At the rev-vdW-DF2 level, the band of the free O-H stretch of weakly hydrogen-bonded OH2 bonded to Y (one mode per cell) at the reacting site after the step Y-O-H* + HfCl4 → Y-O-HfCl3* + HCl (earlier: YCp3 binds at O-H and loses Cp as CpH, then H2O replaces the grafted group's Cp with OH, releasing CpH (twice)) on hydroxylated α-cristobalite SiO2(101) (single silanols, 4.9 OH/nm²) (1.6 nm² surface cell) (remark: such values missed their lab check in r2SCAN+rVV10; one OH had gained or lost an atom beforehand, which the equation doesn't show; the product may have lower forms) shows a harmonic vibrational wavenumber ν̃ of 3653 1/cm.